When AsNaSn [P3m1] is calculated with LDA, the elastic constant C33 is 39.29 GPa, the elastic constant C44 is 11.18 GPa, the Poisson's ratio (Hill average) is 0.267, the longitudinal speed of sound in a polycrystal is 3.461 km/s, the transverse speed of sound in a polycrystal is 1.952 km/s and the elastic Debye temperature is 217.3 K.

When AlMg3Y4 [P4/mmm] is calculated with GGA-PBEsol, the elastic constant C33 is 60.25 GPa, the elastic constant C44 is 53.10 GPa, the Poisson's ratio (Hill average) is 0.268, the longitudinal speed of sound in a polycrystal is 4.772 km/s, the transverse speed of sound in a polycrystal is 2.687 km/s and the elastic Debye temperature is 302.3 K.

We ran GGA-PBEsol on MgNiP [I4/mmm] and found that its elastic constant C33 is 208.0 GPa, its elastic constant C44 is 55.67 GPa, its Drude plasma energy (mean over directions) is 4.116 eV, its Drude plasma energy (in the basal plane) is 4.597 eV, its Drude plasma energy (along c) is 2.924 eV and its resistivity times mean free path, ρλ (mean over directions) is 18.57 10⁻¹⁶ Ω m².

We ran GGA-PBEsol on AgGe2InO6 [R3] and found that its elastic constant C33 is 237.9 GPa, its elastic constant C44 is 67.00 GPa, its Poisson's ratio (Hill average) is 0.293, its longitudinal speed of sound in a polycrystal is 6.118 km/s, its transverse speed of sound in a polycrystal is 3.308 km/s and its elastic Debye temperature is 500.8 K.